Simulation summary

With the study of a defect (r2SCAN, against HSE06's band edges, with one trapped carrier's self-interaction removed), we obtain for substitutional phosphorus on the sulfur site in Tl2CdSiS4 [I-42m] a ΔEf of the defect at midgap under optimal growth conditions for its formation of 1.26 eV.
With DFT-r2SCAN, we obtain for ThHf5N8 [P4_332] a density of 10.42 g/cc, an E_compound − E_competing phases of 122 meV atom⁻¹ and a cohesive energy (E_coh) of 7.20 eV/atom.
With DFT-r2SCAN, we obtain for the (201) surface of Ti4Re3Pd [P4/mmm] a surface energy σ of 2.93 J/m^2.
With DFT-r2SCAN, we obtain for Li2MgNb4O8 [P2/m] a K0 of 171 GPa.
With DFT-r2SCAN, we obtain for Fe21Ge4BAs3 [P-3m1] a density of 7.87 g/cc, an E_compound − E_competing phases of 88 meV atom⁻¹, a cohesive energy (E_coh) of 4.43 eV/atom and a total DOS at the Fermi energy of 0.51 per eV per atom.
With DFT-r2SCAN, we obtain for ThSiS4 [I-42d] a volume per atom of 24.0 Å3/atom.
Calculations on a Cs2PtTe2(130) slab [Immm] with r2SCAN+rVV10 yield a surface energy σ of 0.40 J/m^2.
With DFT-r2SCAN, we obtain for Zr10ON10 [P3m1] a volume per atom of 12.2 Å3/atom.
With HSE06, as a correction to r2SCAN, we obtain for a RbNaSc2O4(0001) slab [P6_3/mmc] a HSE06 ionization potential of the most stable surface of 1.71 eV and an EA (HSE06) of -3.60 eV.
With r2SCANh, we obtain for Cu16GaB15S32 [P-4] a density of 4.12 g/cc.
With r2SCAN+rVV10, we obtain for LiMgInS3 [Imm2] a volume per atom of 18.2 Å3/atom.
Calculations on a CoAl3(10-13) slab [P6_3/mmc] (non-spin-polarized) with DFT-r2SCAN yield a surface energy σ of 1.58 J/m^2.
Calculations on CsAgHg2Si2Te6 [P-1] with DFT-PBEsol yield a density of 5.56 g/cc and an E_compound − E_competing phases of 32 meV atom⁻¹.
Calculations on LiNi4CrO6 [C2/m] with r2SCAN+U+rVV10 yield a density of 6.05 g/cc and an E_compound − E_competing phases of 16 meV atom⁻¹.
Calculations on an AgCu2PS4(230) slab [Pmn2_1] with DFT-r2SCAN (remark: perhaps lowered by a distortion) yield a surface energy σ of 0.29 J/m^2.
With DFT-HSE06, we obtain for WTe4O5F20 [P-1] a calculated band gap of 5.31 eV.